DFT results

Compound, Case, Method, Remark, Result
Au adatom on Cu(111), unreacted with the surface, r²SCAN+rVV10, this method missed its lab check, binding energy relative to the free atom (positive = bound) 3.46 eV
gas-phase dissociative ionization e⁻ + PMe2(NCO) → PMe(NCO) + CH3⁺ + 2 e⁻, -, B2GP-PLYP-D3(BJ)//ωB97X-D3(BJ), not checked against measurements, reaction threshold energy from thermochemistry at 0 K 12.72 eV
(211) twin boundary in m-HfO2, -, DFT-r2SCAN, "from thin grains and few k-points, so it can be tenths of an eV off; the two grains' band edges are offset, which narrows the gap; may depend on the cell's size", highest occupied level vs. bulk VBM 0.19 eV; energy of the lowest empty state relative to the bulk conduction-band edge 0.10 eV
otherwise Cl-covered Si(001)-2×1, "reaction Si4H10(g) → Si2H5* + Si2H5* (dissociative adsorption) at the two atoms of one dimer (bare Si and bare Si), 2.36 nm² cell", r²SCAN+rVV10, -, "zero-point energy correction to the activation energy from the adsorbed state -0.04 eV; zero-point vibrational contribution to the energy of the activated complex, relative to the separated reactants 0.00 eV; zero-point correction to E_ads before reaction 0.04 eV; zero-point vibrational energy (ZPVE) correction to the reaction energy of the product relative to the separated reactants 0.09 eV"